mBEEF run on PdPtSe₂O₆ (P1̄) (remark: doubtful: it includes the strain energy of another functional's geometry) finished: alloy formation enthalpy from the P21/m parent compounds PdSeO₃ and PtSeO₃ = -5.193 meV/atom